formula & symmetry & case & theory & cell volume per atom [Å³/atom] \\
\hline
SnSiO4 & Cmmm & - & HSE06 & 9.8 \\
Mg2Sc2Cu3Zn & P-4m2 & - & PET-OMat-S (machine-learned potential) & 16.7 \\
Rh4NiPtAl6 & I4/mmm & - & PET-OMat-S (machine-learned potential) & 13.5 \\
Li2Tl2STe3 & C2 & ε_biax = -0.5% in the (001) plane & HSE06 & 31.0 \\
Hf2VAu & P4/mmm & - & TPSS & 18.2 \\
MgSe & P2_1/m & at a pressure of 1.5 GPa & HISS+SOC & 23.0 \\
B2 CoAl & Pm-3m & - & r2SCAN & 11.3 \\
NaLi2AlF6 & R-3 & - & HSE06 & 10.6 \\